Computed values

TiHfP (Pnma), H in an interstitial position | r²SCAN | H–host binding energy for a single guest atom 0.44 eV | volume change on inserting one H atom 2.2 Å³
MgSc₂N (P6₃/mmc) | r²SCAN | ρ 2.99 g/cm3 | energy above the lowest-energy combination of other phases 49 meV per atom | cohesive energy 4.70 eV atom⁻¹ | electronic density of states at the Fermi level N(EF) 0.50 per eV per atom
Ga₂InP₃ (Cc) | r²SCAN | ρ 4.38 g/cm3 | energy above the lowest-energy combination of other phases 15 meV per atom | cohesive energy 3.50 eV atom⁻¹
SnRbIO₆ (P6₃22) | HSE06 | calculated energy band gap 4.2 eV
NaUF6 (Fm-3m), (210) surface | r2SCAN+rVV10 (remark: perhaps lowered by a distortion) | E_surf 0.2 J/m²
Sr3Si2As4 (C2/c) | HSE06 | calculated direct band gap 1.54 eV
In₂CaO₄ (Fd3̄m) | r2SCAN+rVV10 | electron density-of-states effective mass 0.32 m0 | m*_DOS,h 9.42 m0 | minimum energy separation to the next conduction band for states near the CBM 3.43 eV | minimum directional electron effective mass 0.32 m0 | m*e along the heaviest axis 0.32 m0 | abs(Ec↑ − Ec↓) 0.00 eV
L12 CdPt₃, (1 1 1) face | r²SCAN | E_surf 1.4 J/m²
Pd₇Pa₃P₄ (C2/m), (1 1 2) face | r²SCAN (remark: on (112), S next to Pa, H to Pa and Pd) | energy of dissociatively adsorbed H₂S with adjacent fragments, using the r²SCAN functional -1.63 eV
MgCu₂SiTe₄ (I4̄2m), (1 0 2) face | r²SCAN | E_surf 0.4 J/m²
Pd₆CaAs₄ (P6̄m2), neutral vacancy on the Ca sublattice, at the Ca-rich extreme | r²SCAN | formation energy E_f 3.1 eV
InSc (P4/mmm), (1 0 1) face | r2SCAN+rVV10 | E_surf 1.3 J/m²
TiZr₃O₈ (I4̄2m), Cl in an interstitial position | the study of a defect (r2SCAN, against HSE06's band edges) | E_form (mid-gap Fermi level, growth conditions favoring the defect) 5.71 eV | ΔEf of the interstitial (EF at mid-gap, μ of the pure element) 4.51 eV
Hg2SnSiP4 (I-4), interstitial Hg | r²SCAN | volume change on inserting one Hg atom 33.8 Å³ | net cell magnetic moment change ΔM for one added Hg atom 0.00 μ_B
Al₈In₃WSb₁₂ (P1) | r2SCAN+rVV10 | incompressibility 54 GPa
Tl₂CN₂ (P1̄) | the study of doping limits (r2SCAN+rVV10, against HSE06's band edges) | n-type pinning energy below the CBM 0.40 eV | E_pin(p-type) − E_VBM 0.34 eV
Pt₇NiCa₈F₄₈ (R3̄) | r²SCAN | ρ 4.80 g/cm3 | energy above the lowest-energy combination of other phases 1 meV per atom | cohesive energy 4.21 eV atom⁻¹
CoTcAs2O6 (C2/c) | r2SCAN+U | atomic volume 13 Å³/atom
thortveitite-type Mg₂As₂O₇ (C2/m) | HSE06 with spin-orbit coupling where it matters, over all directions | electron effective mass m* 0.42 m0
PbSnB₂O₆ (R3̄) | r2SCAN, averaged at 300 K, over all directions | mean hole effective mass mh* 2.07 m0
Ba₂Ge (Pnma), (1 0 0) face | r²SCAN | E_surf 0.5 J/m²
TeSe₂O₆ (P2₁/c) | HSE06 | calculated direct band gap 2.97 eV | calculated band gap including spin-orbit coupling 2.61 eV
Sr₂O₂F₂ (C2/m) | r2SCAN+rVV10 | calculated energy band gap 3.9 eV
GaSr₂O₄ (I4/mmm) | r²SCAN | largest atomic magnetic moment 0.26 μ_B | spontaneous magnetization 0.12 T | magnitude of the spin polarisation of the Fermi-level density of states 100 % | energetic preference for ferromagnetism over the lowest-lying alternative ordering 11 meV per magnetic atom